Calculated properties

1. Os (space group P6_3/mmc), suspended (11-20)-oriented film, 0.69 nm in thickness,, 5 atomic layers thick, [1-100] transport direction, T = 300 K: r²SCAN (remark: not checked against measurements) conductance per unit width in the ballistic limit (Fermi energy shifted by -0.2 eV) 6.62 G₀/nm, conductance per unit width in the ballistic limit (Fermi energy shifted by -0.1 eV) 7.79 G₀/nm, conductance per unit width in the ballistic limit (Fermi energy shifted by +0.1 eV) 8.03 G₀/nm, conductance per unit width in the ballistic limit (Fermi energy shifted by +0.2 eV) 7.36 G₀/nm